Calculated properties

Formula  Symmetry  System  Method  Remark  Result  lab value
ordered Zr0.125Hf0.875Si  Pmmm  4 GPa  r2SCAN  -  longest distance from Zr to its first shell of neighbours 3.022 Å; change in volume -3.858 %  -
rock salt PbTe  -  -  PBE  -  longitudinal speed of sound in a polycrystal 3.006 km/s; transverse speed of sound in a polycrystal 1.757 km/s; elastic Debye temperature 177.0 K  longitudinal speed of sound 2900 m/s (NaCl type), transverse speed of sound 1600 m/s (NaCl type), Debye temperature 125 K (cubic, single crystal)
CaPbZr2O6  Amm2  -  RPBE  doubtful  mean electron mass 0.80 m_e  -
Fe4PtNi3  Cmmm  +1% uniaxial strain along [010]  PBE  -  volume 12.1 Å³/atom  -